Computed values

Task: estimate the r2SCAN + T-matrix and Boltzmann transport result for a substitutional Ge impurity at the Ga site in alpha-gallium sesquioxide in R-3c, No. 167 (charge +1, no free-carrier scattering, 1e20 defects/cm³, averaged over directions) (remark: this method missed its lab check on dopants that give free carriers).
Answer: lattice thermal conductivity at 300 K with defect scattering from the mass difference only 16.3 W/(m·K)

Q: What does RPBE on rescaled rev-vdW-DF2 geometries give for Si in place of one Ti atom 4.7 Å below the Si-terminated C54-TiSi2(111) surface (axes a < b < c) (remark: the same calculation in rev-vdW-DF2 missed its lab check on pure metals; the clean surface is partly reconstructed)?
A: The E_f(Si_Ti) with respect to solid Si and Ti is 3.95 eV.

Q: What does HSE06 ΔSCF on r2SCAN geometries give for H in an interstitial position in baddeleyite (zirconium(IV) oxide) (charge -1, atom: Zr with 1 H at 2.00 Å and 7 O at 2.07 to 2.36 Å, 2.0 Å from the defect) (remark: such values missed their lab check, which had only other elements)?
A: The Zr 3d core-level shift relative to the perfect crystal is -0.58 eV.

Task: estimate the RPBE//rev-vdW-DF2 result for the reaction CH3C(C)CH* → CH3CCH* + C* on Al/Ni-terminated NiAl(110) (remark: not checked against measurements).
Answer: surface reaction energy ΔE, each adsorbate in its own cell 0.11 eV

Task: estimate the B3LYP-D4/C-PCM with no outer waters result for [As(C2H3O2)(OH)2]⁰(aq) (trigonal pyramidal, singlet, ligand bound by 1 carboxyl O; ligand, in any protonation state: acetate).
Answer: As–O(carboxyl) bond length 1.919 Å, shortest As–O(hydroxo) bond distance 1.784 Å and longest As–O(hydroxide) bond length 1.805 Å

Q: What does scalar-relativistic Hartree-Fock give for the Be–Zn pair (neutral atoms, isolated) (lowest electronic state found, relative to the separate atoms) (remark: not checked against measurements)?
A: The interatomic potential energy U(r) at r = 0.8 Å is 56.26 eV, the interatomic potential energy U(r) at r = 0.9 Å is 36.63 eV, the interatomic potential energy U(r) at r = 1 Å is 25.09 eV, the interatomic potential energy U(r) at r = 1.1 Å is 17.85 eV, the interatomic potential energy U(r) at r = 1.2 Å is 13.05 eV and the interatomic potential energy U(r) at r = 1.3 Å is 9.566 eV.

Q: What does optB88-vdW//rev-vdW-DF2 give for CCHCHCH(C)O* → CHCHC* + CCHO* on Ir(211) (remark: not checked against measurements)?
A: The surface reaction energy ΔE, each adsorbate in its own cell is -0.67 eV.

Task: estimate the B2GP-PLYP-D3(BJ)//ωB97X-D3(BJ) result for the gas-phase dissociative electron attachment e⁻ + AsH(vinyl) → As(vinyl) + H⁻ (remark: not checked against measurements).
Answer: reaction threshold energy from thermochemistry at 0 K 2.33 eV

Task: estimate the LAK + Landauer transport result for the bcc Mo(110) / 3 atomic planes of N-terminated rock-salt TiN(111) / fcc Cu(111) junction (listed from the bottom up, matched at 10:9:12 surface cells, strained by up to 1.9%, each crystal's close-packed rows turned from the last one's by 0° then 29°) (remark: the same calculation in r2SCAN missed its lab check on sharp joins of pure metals; an idealized interface).
Answer: ASR (area-specific resistance) 8.16 fΩ m², average reflection probability R for electrons incident from the lower Mo side 90.2 %, average electron reflection coefficient, incident from the top Cu 90.1 % and Landauer–Büttiker conductance per unit area 0.1105 ×10¹⁵ S/m²

Task: estimate the ωB97M-V//ωB97X-D3(BJ) result for the gas-phase dissociation Al(NEt2)⁺ → Al⁺ + NEt2 (remark: not checked against measurements).
Answer: dissociation energy (T = 0 K) 1.73 eV

Task: estimate the ωB97M-V//ωB97X-D3(BJ) result for gaseous Mo(EtCp) (name: (ethylcyclopentadienyl)molybdenum).
Answer: Mo 5s component of the MO hosting the attached electron after geometry relaxation of the anion 73 %, Mo 4d component of the MO hosting the attached electron after geometry relaxation of the anion 13 %, proportion of the added electron's orbital lying outside the occupied shells of the free atoms at the optimized anion geometry 9 % and root-mean-square radius of the excess electron's orbital at the optimized anion geometry 2.4 Å

Task: estimate the r2SCAN-D4//ωB97X-D3(BJ) result for the gas-phase ion-pair formation e⁻ + Ta(CH2Ph)Cl4 → Ta(CH2Ph)Cl3⁺ + Cl⁻ + e⁻ (remark: not checked against measurements).
Answer: reaction threshold energy from thermochemistry at 0 K 6.52 eV

Task: estimate the DD-r2SCAN result for a substitutional Pb impurity at the Si site in quartz (silicon(IV) oxide) in P3221, No. 154 (in its lowest form at each charge) (remark: a doubtful state; not checked against measurements).
Answer: E(-/2-) - E_VBM 6.73 eV, pressure coefficient of the (-1/-2) transition level relative to the valence band maximum 9 meV/GPa and d(E_C − E_T)/dp, -1/-2 level 120 meV/GPa

Q: What does scalar-relativistic r2SCAN give for the W–Bi pair (neutral atoms, isolated) (lowest electronic state found, classical scattering by the repulsive part of the potential, W striking Bi at rest, by laboratory energy) (remark: not checked against measurements)?
A: The nuclear contribution to the stopping cross section at 188 eV is 574 eV Å², the nuclear contribution to the stopping cross section at 564 eV is 1120 eV Å², the nuclear contribution to the stopping cross section at 1880 eV is 2180 eV Å² and the nuclear contribution to the stopping cross section at 5639 eV is 3790 eV Å².

Q: What does ωB97X-D3(BJ) give for gaseous TaHCp2?
A: The electric dipole moment is 1.90 D.

Task: estimate the r²SCAN result for the S-doped Σ13 (431)[-111] symmetric tilt GB in fcc Cu (1.02 solute atoms per nm²) (remark: this method missed its lab check).
Answer: minimum segregation energy over all sites, relative to the most stable bulk Cu site (negative if bound) -1.09 eV

Q: What does BEEF-vdW on rev-vdW-DF2 geometries give for an ordered monolayer of the carboxylic acid C9H18O2 (R-COOH → RCOO* + ½ H2, R = octyl) on unmodified cobalt (0001) (3.81 molecules per nm², 1 per cell) (remark: not checked against measurements; uncertain by about 0.2 μB)?
A: The ΔM_spin of the FM slab upon adsorption is 0.0 μB per molecule.

Task: estimate the ωB97M-V/C-PCM//B3LYP-D4 result for the aqueous oxidation of the Si-H bond of Si(OSiH3)(SiH3)2-H (a cluster model of silicon's native oxide) by HO2⁻ (3 further explicit waters, etchant at 1 mol/L, multistep oxidation) (remark: this method missed its lab check; no saddle was found, so a constrained structure stands in for it).
Answer: G_rel of the 1st TS (forming Si–O bond, 25 °C, zero at separated reactants) 19.8 kJ/mol

Q: What does ωB97M-V/SMD//B3LYP-D4 with 12 explicit outer waters plus a DLPNO-CCSD(T) correction found without them give for the deprotonation of [MoO2(C3H3O4)(OH)(H2O)] to [MoO2(C3H2O4)(OH)(H2O)]⁻ and H⁺ in aqueous solution (ligand, in any protonation state: malonate) (remark: the same calculation in ωB97M-V/SMD missed its lab check; the method's mean absolute error on like measurements is 1.9 log units)?
A: The pK_a at 25 °C is 0.7.

Q: What does GGA-PBEsol give for Ta3/H-Si(111), with one H on every top Si atom (lowest form found, including any reaction with the surface) (remark: the same calculation in r2SCAN+rVV10 missed its lab check; it reacts with the surface, and a lower structure may well be missing)?
A: The −E_form per atom of the adsorbed cluster, relative to isolated adatoms (positive = stable) is 1.32 eV, the energy per atom relative to the bulk metal is 1.87 eV and the E_b/n relative to isolated gas-phase atoms (positive = bound) is 7.06 eV.

Q: What does r2SCAN-D4//ωB97X-D3(BJ) give for the gas-phase dissociative ionization e⁻ + AlEt2Cl → AlEtCl + C2H5⁺ + 2 e⁻ (remark: not checked against measurements)?
A: The reaction threshold energy from thermochemistry at 0 K is 11.24 eV.

Task: estimate the r2SCAN+rVV10 result for one N2 molecule in vitreous Ta2O5 (at one cell's lowest site, centred 2.55 Å from the nearest atom of the undisturbed glass, closest contact N to Ta 2.50 Å, at rest) (remark: a learned potential made the glass).
Answer: ω_harm of the guest (highest mode, fixed host) 2490 cm^-1, 2nd highest harmonic frequency of the guest (host atoms fixed) 290 cm^-1, guest harm. vib. freq. (3rd highest, glass fixed) 270 cm^-1, 4th highest guest harmonic frequency in the frozen-host approximation 240 cm^-1, 5th highest guest harmonic frequency in the frozen-host approximation 180 cm^-1 and 6th highest guest harmonic frequency in the frozen-host approximation 140 cm^-1

Q: What does r2SCAN+rVV10 give for a shorted capacitor of wurtzite AlN (0001) between RhAl(110) electrodes (8 cation planes thick, CsCl-type RhAl strained to fit the film, abrupt single-domain model, planes counted from the interface that the polarization points away from) (remark: not checked against measurements; the electrode is strained by up to 6.4%)?
A: The cation–anion polar displacement along the film normal in cation plane 1 is 0.57 Å, the cation–anion polar displacement along the film normal in cation plane 2 is 0.58 Å, the cation–anion polar displacement along the film normal in cation plane 3 is 0.59 Å, the cation–anion polar displacement along the film normal in cation plane 4 is 0.59 Å, the cation–anion polar displacement along the film normal in cation plane 5 is 0.59 Å and the cation–anion polar displacement along the film normal in cation plane 6 is 0.59 Å.

Q: What does transition-state theory on rev-vdW-DF2//r2SCAN+rVV10 give for the reaction [C2H3O2]* + Ru(EtCp)(dmpd) → dmpd* + [C2H3O2]Ru(EtCp) (Ru(EtCp)(dmpd) = (2,4-dimethylpentadienyl)(ethylcyclopentadienyl)ruthenium) at a full inhibitor layer of acetic acid (bound by AcOH + NH2* → C2H3O2* + NH3; 4.3 per nm²) on amorphous Si3N4 with 4.3 NH2 and 4.3 NH per nm² (1.16 nm² cell, gas at 10 Pa) (remark: not checked against measurements; from a constrained structure, not a true saddle; its edge-sharing tetrahedra may be unusually reactive; one patch of a glass that a learned potential made; the slab has a lower form; with estimated vibrations)?
A: The log10 of the rate constant from the adsorbed state in s⁻¹ at 250 °C is -40.4.